Within r2SCAN, a Ga atom (bonded to 4 O at 1.80 to 1.93 Å) in low-density a-InGaZnO4 model with ρ = 4.75 g·cm⁻³ (defect-free, quenched sample 4) (remark: such values missed their lab check; a learned potential made the glass) is found to have a quadrupole coupling C_Q of ⁷¹Ga of 18.4 MHz and a field-gradient asymmetry η of 0.44.